Simulation summary

According to r²SCAN, ScIr3B2 in P-62m, No. 189 (remark: the magnetic order is undecided) has a maximum local moment m_max of 0.19 Bohr magnetons, a J_s of 0.04 T, an absolute spin polarisation at the Fermi level of 35 % and an E(lowest non-FM order) − E(FM) of -1 meV per magnetic atom.

According to r2SCAN+U, CuCd2(PO4)2 in P-1, No. 2 (remark: the magnetic order is undecided) has a maximum local moment m_max of 0.72 Bohr magnetons, a J_s of 0.00 T and an E(lowest non-FM order) − E(FM) of 0.0 meV per magnetic atom.

According to r2SCAN+U, CuFeO3 in C2/m, No. 12 has a maximum local moment m_max of 3.84 Bohr magnetons, a J_s of 0.00 T and an E(lowest non-FM order) − E(FM) of -46 meV per magnetic atom.

At the r2SCAN+rVV10 level, Ta3MoS8 in Cm, No. 8 shows a maximum local moment m_max of 0.32 Bohr magnetons, a J_s of 0.00 T, an absolute spin polarisation at the Fermi level of 0.00 % and an E(lowest non-FM order) − E(FM) of -33 meV per magnetic atom.

According to r2SCAN+U, Zn3MnFe8O16 in R3m has a maximum local moment m_max of 4.01 Bohr magnetons, a J_s of 0.00 T and an E(lowest non-FM order) − E(FM) of -65 meV per magnetic atom.

According to r²SCAN, VGe2 in P6222, No. 180 has a maximum local moment m_max of 0.43 Bohr magnetons, a J_s of 0.11 T, an absolute spin polarisation at the Fermi level of 34 % and an E(lowest non-FM order) − E(FM) of 7 meV per magnetic atom.

At the r²SCAN level, Ag6BiF12 in R-3 shows a maximum local moment m_max of 0.31 Bohr magnetons, a J_s of 0.12 T and an E(lowest non-FM order) − E(FM) of 7 meV per magnetic atom.

According to r2SCAN+U, BiNiO(AsO4) in P-1, No. 2 has a maximum local moment m_max of 1.71 Bohr magnetons, a J_s of 0.00 T and an E(lowest non-FM order) − E(FM) of -4 meV per magnetic atom.

At the r²SCAN level, LaFe4Sb12 in Im-3, No. 204 shows a maximum local moment m_max of 1.13 Bohr magnetons, a J_s of 0.00 T, an absolute spin polarisation at the Fermi level of 0.00 % and an E(lowest non-FM order) − E(FM) of -16 meV per magnetic atom.

At the r²SCAN level, Zr4BN2 in R-3m, No. 166 (remark: the magnetic order is undecided) shows a maximum local moment m_max of 0.05 Bohr magnetons, a J_s of 0.04 T and an absolute spin polarisation at the Fermi level of 40 %.

At the r²SCAN level, Zr5CuIn3 in P-62m, No. 189 shows a maximum local moment m_max of 0.26 Bohr magnetons, a J_s of 0.00 T, an absolute spin polarisation at the Fermi level of 0.00 % and an E(lowest non-FM order) − E(FM) of -13 meV per magnetic atom.

According to r²SCAN, ScNi5 in P6/mmm, No. 191 has a maximum local moment m_max of 0.52 Bohr magnetons, a J_s of 0.30 T, an absolute spin polarisation at the Fermi level of 51 % and an E(lowest non-FM order) − E(FM) of 24 meV per magnetic atom.

At the r²SCAN level, Mo3MnB4 in Pm shows a maximum local moment m_max of 2.91 Bohr magnetons, a J_s of 0.00 T, an absolute spin polarisation at the Fermi level of 0.00 % and an E(lowest non-FM order) − E(FM) of -80 meV per magnetic atom.

According to HSE06+D3, FeHfCl6 in P-31c, No. 163 has a maximum local moment m_max of 3.60 Bohr magnetons, a J_s of 0.00 T and an E(lowest non-FM order) − E(FM) of -6 meV per magnetic atom.

According to r²SCAN, Ni2Pa3B2N3 in I4/mmm, No. 139 (remark: the magnetic order is undecided) has a maximum local moment m_max of 0.35 Bohr magnetons, a J_s of 0.06 T, an absolute spin polarisation at the Fermi level of 29 % and an E(lowest non-FM order) − E(FM) of 0.0 meV per magnetic atom.

According to r²SCAN, Sr2CuGa in R3m (remark: the magnetic order is undecided) has a maximum local moment m_max of 0.02 Bohr magnetons, a J_s of 0.02 T and an absolute spin polarisation at the Fermi level of 38 %.